Simulation summary

- amorphous InGaZnO4 of low density (5.24 g/cm³), O atom (neighbours Ga at 1.75 Å (which has 3 O), Zn at 1.98 Å (5 O), Zn at 2.01 Å (4 O); 3.06 Å from the defect) at an O vacancy (charge +2; the missing O was bonded to 2 Ga and 1 Zn; nearest metals Ga at 2.3 Å, Ga at 2.8 Å, Zn at 3.4 Å and In at 4.0 Å): r2SCAN ΔSCF (remark: not checked against measurements; a learned potential made the glass; without the cell's charged background, about 0.2 eV higher per unit of positive charge) core-level O 1s binding-energy shift (relative to its element's mean in the defect-free film) 0.10 eV